DFT results

Q: What does PET-OMAD-S (machine-learned potential) give for orthorhombic CsKTe₃ in Cmc2₁?
A: The modulus of rigidity (Hill average) is 8.09 GPa, the isotropic Young's modulus in the Voigt–Reuss–Hill (VRH) scheme is 20.81 GPa, the highest Gamma-point phonon wavenumber of the calculated cell is 157.6 cm^-1, the Voigt-Reuss-Hill Poisson ratio ν_VRH is 0.287, the longitudinal sound speed in the polycrystalline material is 2.416 km s⁻¹ and the speed of sound (shear waves, polycrystal) is 1.321 km s⁻¹.

Task: estimate the SCAN+rVV10 result for a bromine substitutional on sulfur (3-fold site) in lacunar spinel Ti₄GaS₈ (x_Br = 3.12%).
Answer: electronic density of states near the Fermi level (within about 0.4 eV) 0.673 states/eV per atom

Q: What does r2SCAN meta-GGA give for tetragonal La₂AgNi₃As₄ in P-4m2?
A: The V/N is 18.1 Å³/atom.

Q: What does DFT-LDA give for a tantalum substitutional on zinc in sphalerite ZnTe (substituted fraction x = 1/16) (remark: doubtful: the moment doesn't fit the electron count, so bands are partly filled on this k-mesh)?
A: The total spin moment ms of the cell is 1.516 μB and the maximum atom-resolved spin moment is 0.826 μB.

Task: estimate the r2SCAN meta-GGA result for kermesite (Sb2OS2) in P-1.
Answer: effective mass of electrons 0.43 mₑ

Q: What does r2SCAN meta-GGA give for the (100) face of orthorhombic La₅Ga₂ in Ibam (7.9 Å thick layer)?
A: The electronic density of states near the Fermi level (within about 0.2 eV) is 1.411 states/eV per atom.

Q: What does DFT-LDA give for Sr2Hg4In2BiSb in Cm (remark: doubtful: it includes the strain energy of another functional's geometry)?
A: The E_mix (ref. SrHg₂InBi and SrHg₂InSb, both C2/m) is 1.001 meV atom⁻¹.

Task: estimate the r2SCAN+SOC result for a gold substitutional on silver (site 2 of 3) in orthorhombic Pd₃Ag₅ in Cmmm (substituted fraction x = 1/20).
Answer: electronic density of states near the Fermi level (within about 0.4 eV) 0.360 states/eV per atom

Q: What does GGA-PBEsol give for tetragonal SrYGa₄ in I-4m2?
A: The wavenumber of the lowest-lying optical phonon at the Brillouin zone centre (negative if imaginary) is 55.34 cm^-1.

Task: estimate the GGA-PBEsol result for monoclinic NbTi₅C₆ in C2/m (remark: without LO-TO splitting).
Answer: top zone-centre optical mode 745 cm^-1

Q: What does HSE06 hybrid DFT give for a neutral Zr vacancy in a sheet of ZrS2Br2 (30-atom cell, from the pure elements)?
A: The E_f is 8.83 eV.

Task: estimate the HSE06 hybrid DFT result for monoclinic TiSn₇O₁₆ in C2.
Answer: mean nearest-neighbour (NN) distance of titanium for a coordination number of 6 1.984 angstrom and mean nearest-neighbour (NN) distance of tin for a coordination number of 6 2.064 angstrom

Q: What does r2SCAN meta-GGA give for monoclinic In₈Sn₃ in C2/m?
A: The V/N is 26.6 Å³/atom.

Q: What does HSE06 hybrid DFT give for trigonal Ca₆RhPt in P-31c?
A: The electronic density of states near the Fermi level (within about 0.4 eV) is 0.461 states/eV per atom.

Q: What does GGA-PBEsol give for the (010) face of monoclinic Ca₂GaAl₂ in C2/m (8.9 Å thick layer)?
A: The E_surf is 0.95 J m⁻².

Task: estimate the r2SCAN meta-GGA result for a germanium substitutional on gallium in rhombohedral Ca₃Ir₂Ga in R-3c (substituted fraction x = 1/4).
Answer: lattice parameter a 8.407 angstrom, unit-cell parameter c 14.49 angstrom, doped-site bond distance d_avg, averaged over the 2 nearest neighbours 2.343 angstrom and change in average atomic volume 0.145 %